First-principles data

MgZnO2 in Pmc2_1, orthorhombic, lead dopant on a zinc site, alloy with an ordered atomic arrangement / DD-RSH-CAM (remark: a further charge may be stable) / maximum stable charge state: 2 e / q_min (lowest stable charge state): 0.00 e